crystal; case; functional; remark; intrinsic E_c from the steepest slope of the path (forward) [MV/cm]; intrinsic switching field from the maximum slope of the energy path, backward [MV/cm]
Na-doped polar orthorhombic HfO2 (Pca2₁) with Na on 6.25% of cation sites and charge-compensating vacancies on 4.69% of O sites; stress-free, one quasi-random Hf30Na2O61 cell, uniform polarization reversal through the tetragonal structure; r2SCAN; "the same calculation in r2SCAN+rVV10 missed its lab check; the tetragonal structure is distorted; real films switch at far lower fields"; 10.6; 12.6
wurtzite GaN with Zn on 16.7% of the cation sites and Ge on 16.7% of the cation sites; stress-free, one quasi-random Ga32Zn8Ge8N48 cell, uniform polarization reversal through the layered hexagonal structure; PBEsol; "the same calculation in r2SCAN+rVV10 missed its lab check; real films switch at far lower fields"; 38.6; 38.3
Ca-doped polar orthorhombic HfO2 (Pca2₁) with Ca on 6.25% of cation sites and charge-compensating vacancies on 3.12% of O sites; (111) film at -2% biaxial strain, one quasi-random Hf30Ca2O62 cell, uniform polarization reversal with oxygen crossing the cation planes, through Pbcm; PBEsol; "the same calculation in r2SCAN+rVV10 missed its lab check; real films switch at far lower fields"; 17.4; 19.6
Ca-doped polar orthorhombic Hf0.25Zr0.75O2 (Pca2₁) with Ca on 6.25% of cation sites and charge-compensating vacancies on 3.12% of O sites; stress-free, one quasi-random Zr23Hf7Ca2O62 cell, uniform polarization reversal with the polar and spacer layers swapping roles; r2SCAN+rVV10; "this method missed its lab check; real films switch at far lower fields"; 8.2; 2.8
cation–anion codoped Pca2₁ Hf0.5Zr0.5O2 (Y on 3.12% of cation sites, H on 1.56% of anion sites); stress-free, one quasi-random Zr16Hf15YO63H cell, uniform polarization reversal with the polar and spacer layers swapping roles; r2SCAN+rVV10; "this method missed its lab check; another path to the same state is lower; real films switch at far lower fields"; 17.1; 15.6
polar orthorhombic (Pca21) Hf0.5Zr0.5O2; (011) film at -3% biaxial strain, one quasi-random Hf16Zr16O64 cell, uniform polarization reversal with the polar and spacer layers swapping roles; LDA; "the same calculation in r2SCAN+rVV10 missed its lab check; real films switch at far lower fields"; 10.7; 10.7
wurtzite-structure AlN containing 4.17 at.% lithium and 4.17 at.% tantalum relative to total cations; stress-free, one quasi-random Al44Li2Ta2N48 cell, uniform polarization reversal through the layered hexagonal structure; PBEsol; "the same calculation in r2SCAN+rVV10 missed its lab check; real films switch at far lower fields"; 19.3; 17.9
Mg- and W-codoped o-Hf0.5Zr0.5O2 (Pca2₁), Mg at 6.25% and W at 6.25% of the cation sublattice; stress-free, one quasi-random Hf14Zr14Mg2W2O64 cell, uniform polarization reversal through the tetragonal structure; LDA; "the same calculation in r2SCAN+rVV10 missed its lab check; the tetragonal structure is distorted; real films switch at far lower fields"; 12.8; 12.7
polar o-ZrO2 with 6.25% of the cations replaced by Ce; (111) film at +1% biaxial strain, one quasi-random Zr30Ce2O64 cell, uniform polarization reversal with the polar and spacer layers swapping roles; LDA; "the same calculation in r2SCAN+rVV10 missed its lab check; real films switch at far lower fields"; 7.5; 7.6
S-substituted polar orthorhombic Hf0.5Zr0.5O2 (Pca2_1) with S on 1.56% of the anion sites; stress-free, one quasi-random Hf16Zr16O63S cell, uniform polarization reversal with oxygen crossing the cation planes, through Pbcm; LDA; "the same calculation in r2SCAN+rVV10 missed its lab check; real films switch at far lower fields"; 15.1; 14.9
polar orthorhombic ZrO2 (space group Pca2₁); (101) film at 0% biaxial strain, uniform polarization reversal with the polar and spacer layers swapping roles; r2SCAN; "the same calculation in r2SCAN+rVV10 missed its lab check; another path to the same state is lower; real films switch at far lower fields"; 11.2; 11.3
wurtzite-structure GaN containing 8.33 at.% magnesium and 8.33 at.% silicon relative to total cations; (0001) film at 0% biaxial strain, one quasi-random Ga40Mg4Si4N48 cell, uniform polarization reversal through the layered hexagonal structure; r2SCAN+rVV10; "this method missed its lab check; real films switch at far lower fields"; 44.2; 42.8
polar orthorhombic (Pca21) ZrO2 with Ce on 12.5% of the cation sites; (111) film at -2% biaxial strain, one quasi-random Zr28Ce4O64 cell, uniform polarization reversal with the polar and spacer layers swapping roles; r2SCAN+rVV10; "this method missed its lab check; real films switch at far lower fields"; 5.3; 5.3
polar orthorhombic (Pca21) ZrO2 with Zn on 3.12% of the cation sites and Mo on 3.12% of the cation sites; stress-free, one quasi-random Zr30ZnMoO64 cell, uniform polarization reversal with oxygen crossing the cation planes, through Pbcm; LDA; "the same calculation in r2SCAN+rVV10 missed its lab check; real films switch at far lower fields"; 14.0; 13.9